Compound & Symmetry & Method & Remark & Mixing enthalpy with respect to Imm2 Ga5P4Sb and Imm2 Al5P4Sb [meV per atom] \\
\hline
monoclinic Al3Ga2P4Sb & Cm & MS2 & doubtful: it includes the strain energy of another functional's geometry & 9.432 \\